1. LiF2H (space group R-3m), S dopant on a F site, sublattice concentration 1/16: mBJ total spin magnetic moment of the cell 1 μB, maximum spin magnetic moment on a single atom 0.769 μB